Calculated properties

In the lab, SiC (hexagonal, P63mc) shows a band gap of 2.86 eV (single crystal). PW91 predicts that carborundum (P3m1) has a calculated band-gap energy of 1.79 eV.
PBE gives a sheet of BiTaSe4 (+0.5% uniaxial strain in its plane, at right angles to a shortest lattice vector) a resulting in-plane strain in the transverse direction of -0.167 %.
rev-vdW-DF2 gives MoVSe₄ (P6̄m2) (in the MoVS₄ lattice) an electronic density of states near the Fermi level (within about 0.2 eV) of 0.457 states/eV per atom, an electron spin polarization in an energy window around E_F of -9.83 % and a largest single-site spin moment (m_max) of 0.416 μ_B.
SevenNet-0 (machine-learned potential) predicts that NbMoNi6 (P-6m2) has a lowest zone-center optical phonon frequency (negative if imaginary) of 87.70 cm⁻¹.
GFN1-xTB (tight binding) predicts that hexagonal diamond elemental tin (P6₃/mmc) has an elastic stiffness constant C44 of 17.75 GPa.
PBEsol predicts that CdZn₆O₇ (Imm2) ((010) biaxial strain, ε_∥ = +2.4%, ε_⊥ = 0) (remark: doubtful: the gap is so narrow that the bands may be inverted) has a CBM effective mass of 0.07 m_e.
PET-OMAD-S (machine-learned potential) predicts that NbTi3Si8 (Pmm2) has a Voigt–Reuss–Hill shear modulus of 95.70 GPa, a VRH Young's modulus of 233.3 GPa, a Poisson's ratio (Voigt–Reuss–Hill average) of 0.219, a v_L (polycrystal) of 7.657 km s⁻¹, a speed of sound (shear waves, polycrystal) of 4.594 km s⁻¹ and an elastic Debye temperature θ_D of 626.7 K.
r²SCAN predicts that RbYS₂ (R3̄m) ((112̄0) plane strained biaxially by +2%) has an energy difference ΔE with respect to the unstrained lattice of 6.357 meV atom⁻¹ and a half-trace of the in-plane stress tensor (compression negative) of 1.847 GPa.
PET-OMat-S (machine-learned potential) predicts that SnSi₅ (P31m) (remark: without LO-TO splitting) has a highest-frequency Γ mode without LO–TO splitting of 490 cm⁻¹.
PET-OMat-S (machine-learned potential) predicts that ordered In₀.₂Ga₀.₈As₀.₂Sb₀.₈ (R3m) has an elastic stiffness constant C44 of 22.94 GPa.
When SnO2 (P42/mnm) at ambient pressure is measured, the band gap is 3.47 eV (298 K). GW (G₀W₀@PBE) predicts that tin(IV) oxide (P3₁21) (at 5 GPa) has a calculated band-gap energy of 2.51 eV.
SevenNet-0 (machine-learned potential) gives Heusler MnNi₂Ge (at 2.5 GPa) an average volume per atom of 12.0 A^3/atom.